{"compound": "RbMnS2", "space_group": "Fddd", "method": "r²SCAN+rVV10", "energy of formation [eV per atom]": -1.14}
{"compound": "Nb3LaBa3O12", "space_group": "R3m, No. 160", "method": "r2SCAN meta-GGA", "energy of formation [eV per atom]": -3.23}